First-principles data

* Ru(0001) (clean surface), (cyclopentadienyl)tris(dimethylamido)hafnium adsorbed on a full inhibitor layer of methanesulfonic acid (bound by MeSO3H → CH3SO3* + ½ H2; 5.7 per nm²), 1.57 nm² supercell: transition-state theory on r²SCAN+rVV10 (remark: not checked against measurements; with estimated vibrations) Arrhenius Ea for molecular desorption at 250 °C 0.65 eV, log10 of the prefactor of molecular desorption in s⁻¹ at 250 °C 19.1, log10 of the first-order rate constant for molecular desorption in s⁻¹ at 150 °C 11.3, log10 of the first-order rate constant for molecular desorption in s⁻¹ at 250 °C 12.8